Within derived from the RPA on formation and cohesion (on PBEsol's orbitals), tetragonal PtPb2 (I4/mcm) is found to have an energy of formation of the compound per atom of lead at the RPA level of -0.28 eV.